Simulation summary

| Compound | Space group | Case | Functional | Bulk elastic modulus [GPa] | experiment |
|---|---|---|---|---|---|
| BeSrO$_{2}$ | #122 | - | PBE | 117 | - |
| BeNiMnO4 | Pnma | - | r2SCAN+U | 213 | - |
| Ir$_{3}$Ta | #194 | - | PBE | 326 | - |
| Co2CrS6 | Pnnm | - | PBE | 118 | - |
| NaUO3Br | Cmcm | no spin | r2SCAN | 35 | - |
| Al$_{4}$Ni$_{2}$Sc$_{3}$ | #174 | - | r2SCAN | 106 | - |
| Ta$_{2}$Pb$_{3}$Sb$_{2}$O$_{13}$ | #8 | - | r2SCAN | 136 | - |
| double perovskite HfMgLa$_{2}$O$_{6}$ | - | - | r2SCAN | 151 | - |
| HoB2C2 | P4/mbm | - | PBE | 182 | - |
| HgTl$_{2}$Br$_{4}$ | #227 | - | r2SCAN+rVV10 | 23 | - |
| LiI | P63mc | - | PBE | 15 | LiI (NaCl structure, Fm-3m): bulk modulus = 17.1 GPa (298 K, adiabatic) |
| Be$_{2}$NiB$_{2}$ | #139 | - | r2SCAN | 180 | - |